Calculated properties

Q: What does r²SCAN+D3(BJ) give for orthorhombic Mo2VReS8 (Imm2) (+2.4% isotropic strain within the (010) plane)?
A: The largest Re–ligand distance in the first coordination shell is 2.392 Å and the strain perpendicular to the (010) plane is -0.918 %.

Task: estimate the r²SCAN+D3(BJ) result for orthorhombic Mo3ReS6Te2 (Imm2) (+1.5% isotropic strain within the (010) plane).
Answer: largest Re–ligand distance in the first coordination shell 2.409 Å and strain perpendicular to the (010) plane -0.898 %

Task: estimate the r²SCAN+rVV10 result for monoclinic HfRe$_{2}$S$_{3}$Se$_{2}$Te (Cm) (-2.4% isotropic strain within the (001) plane).
Answer: largest Re–ligand distance in the first coordination shell 2.674 Å and strain perpendicular to the (001) plane 1.685 %

Task: estimate the r²SCAN+rVV10 result for monoclinic Ta$_{4}$ReTe$_{10}$ (Cm) (-2% isotropic strain within the (001) plane).
Answer: largest Re–ligand distance in the first coordination shell 2.714 Å and strain perpendicular to the (001) plane 2.047 %

Q: What does r²SCAN+rVV10 give for triclinic ReTe$_{2}$Cl$_{12}$ (P$\bar{1}$) (+2.4% [001] uniaxial strain)?
A: The largest Re–ligand distance in the first coordination shell is 2.363 Å and the mean lateral strain ε$_{lat}$ is -0.505 %.